Calculated properties

Within DFT (PBE), In<sub>4</sub>TeSe<sub>2</sub>S (Fmm2) (under biaxial strain of -3% in the (001) plane) is found to have a strain energy of 9.328 meV atom⁻¹ and an average of the two in-plane principal stresses (tension taken as positive) of -1.724 GPa. MoSSe (P-6m2) (-0.8% uniaxial strain along [1-100]) was studied in PBE+D3(BJ), where its strain energy equals 0.800 meV atom⁻¹ and its uniaxial stress (tension positive) equals -1.609 GPa. RuCoNi (P2<sub>1</sub>/m) (under biaxial strain of +1.5% in the (100) plane) was studied in CHGNet 0.3.0 (machine-learned potential), where its strain energy equals 3.342 meV atom⁻¹ and its average of the two in-plane principal stresses (tension taken as positive) equals 3.071 GPa. Hf2ZrNbO8 (Pmm2) (+1.6% biaxial strain in the (001) plane) was studied in PET-OMat-S (machine-learned potential), where its strain energy equals 9.393 meV atom⁻¹ and its average of the two in-plane principal stresses (tension taken as positive) equals 8.157 GPa. A freestanding sheet of InBiPBr (both in-plane lattice constants changed by +1%) was studied in MS2, where its strain energy equals 0.926 meV atom⁻¹ and its average in-plane stress (tensile positive) equals 0.562 N/m. K3Ca2SbO6 (Fddd) (-2.4% uniaxial strain along [010]) was studied in MACE-MPA-0+D3(BJ) (machine-learned potential), where its strain energy equals 3.615 meV atom⁻¹ and its uniaxial stress (tension positive) equals -3.340 GPa. Pb<sub>3</sub>Cd<sub>2</sub>Se<sub>5</sub> (C2/m) (under biaxial strain of +2% in the (001) plane) was studied in r2SCAN meta-GGA, where its strain energy equals 6.432 meV atom⁻¹ and its average of the two in-plane principal stresses (tension taken as positive) equals 1.965 GPa. HfSnS<sub>2</sub>Se<sub>2</sub> (Cm) ((001)-plane biaxial strain: +2.4%, cell clamped out of plane) was studied in optB88-vdW, where its strain energy equals 7.166 meV atom⁻¹ and its average of the two in-plane principal stresses (tension taken as positive) equals 1.747 GPa.